bare Ru(0001) slab, reaction RuO4 → RuO3* + O* at a full inhibitor layer of trimethoxy(propyl)silane (bound by Si(nPr)(OMe)3 → SiC6H15O3* + ½ H2; 1.9 per nm²), less one molecule per cell,, 1.57 nm² surface unit cell, gas-phase pressure of 10 Pa by transition-state theory on optB88-vdW//r2SCAN+rVV10 (remark: not checked against measurements; an unconfirmed saddle; its electronic state is in doubt; with estimated vibrations) -> log10(net TOF / s⁻¹) at 150 °C, without competing reactions 4.3, log10(net TOF / s⁻¹) at 250 °C, without competing reactions 4.3, log10(net TOF / s⁻¹) at 350 °C, without competing reactions 4.2
amorphous multicomponent oxide with In, Ga and Zn cations in a mole ratio of 2:1:3, In atom (neighbours O at 2.08, 2.09, 2.15, 2.20 and 2.32 Å; nearest metal Zn at 2.99 Å; 4.6 Å from the defect) at an O vacancy (charge +1; the missing O was bonded to 2 In and 2 Zn; nearest metals In at 1.8 Å, Zn at 1.8 Å, Zn at 2.4 Å, In at 2.4 Å and Zn at 3.7 Å) by LAK on r2SCAN geometries (remark: not checked against measurements; a learned potential made the glass; it may ionize in a larger cell; the isotropic part lacks core polarization; this form is never the stable one in HSE06) -> isotropic hyperfine parameter a for In-115 130 MHz, A_min(¹¹⁵In) (hyperfine principal value of smallest magnitude) 127 MHz, A_mid(¹¹⁵In) (hyperfine principal value of intermediate magnitude) 128 MHz, principal ¹¹⁵In hyperfine coupling constant of greatest magnitude 135 MHz
elementary step CCHCCHO* + * → CCHO* + CHC* on Mo(321) by non-spin-polarized r2SCAN+rVV10//rev-vdW-DF2 (remark: the same calculation in rev-vdW-DF2 missed its lab check; these minima needn't be the lowest) -> forward activation energy from the local minimum immediately preceding the transition state 0.088 eV, ETS − E(local minimum just after the TS) 0.892 eV
isolated slab with 8 metal-atom layers built from bulk P21/c HfO2 in the (-101) orientation, 35 Å² surface cell, 5 H2O added to each of the top and bottom faces by one-shot HSE06 on r2SCAN+rVV10 orbitals and geometries (remark: not checked against measurements; some molecules are loosely bound and turn easily; sensitive to the arrangement of H; the k-mesh can miss a band edge) -> electron affinity Eea of the termination with the higher vacuum energy, using the bulk conduction band edge 1.05 eV, electron affinity from the bulk CBM at the surface with the lower vacuum level 0.95 eV